a free-standing (101) film of 6 cation layers cut from tetragonal (P42/nmc) ZrO2, indexed on a 3.6 × 3.6 × 5.2 Å cell, bare, doped with 1 Ce for Zr per 45 Å² cell, dopants in the outermost cation layer by one-shot HSE06 on r2SCAN+rVV10 orbitals and geometries (remark: not checked against measurements) -> Ce incorporation energy per Ce (fluorite CeO<sub>2</sub> in, monoclinic ZrO<sub>2</sub> out) -0.656 eV per Ce